First-principles data

Calculations on the La2Y2O (001) surface (P4/mmm) with r2SCAN+rVV10 yield a surface formation energy of 1.13 J m⁻². Calculations on the Ti2NiSi2 (10-1) surface (C2/m) (no spin) with r²SCAN yield a surface formation energy of 2.25 J m⁻².